Computed values

Formula & System & Theory & Remark & Result \\
\hline
CH3CHCH(ads) → CH3CCH(ads) + H(ads) on the Ir(111) surface & - & r2SCAN+rVV10//rev-vdW-DF2 & not checked against measurements & reaction energy with each species adsorbed separately -0.58 eV \\
bare Ru(0001) slab & reaction [C4H7O]* + Hf(MeCp)2Me(OMe) → Me* + [C4H7O]Hf(MeCp)2(OMe)* (Hf(MeCp)2Me(OMe) = methoxo(methyl)bis(methylcyclopentadienyl)hafnium) at a full inhibitor layer of butanal (bound by butanal → C4H7O* + ½ H2; 3.8 per nm²), less one molecule per cell,, supercell area of 1.57 nm² & optB88-vdW//r2SCAN+rVV10 & not checked against measurements & reaction energy from the separated reactants to the adsorbed products -1.68 eV \\
TaF* + H* → Ta* + HF* on TaSi2 (10-12), Si-terminated surface & - & r2SCAN+rVV10//rev-vdW-DF2 & this method puts whole depositions too far uphill & reaction energy with each species adsorbed separately 2.93 eV \\
α-cristobalite SiO2(101) slab terminated with NH2 at 4.9 groups/nm² & reaction NH2* + BuSH → SBu* + NH3 (BuSH = butanethiol), supercell area of 1.63 nm² & ωB97M-V//r2SCAN+rVV10 with a CCSD(T) cluster correction & not checked against measurements; the slab has a lower form; the surface is metastable, as it has a lower form & overall reaction energy, separated reactants to separated products 0.00 eV \\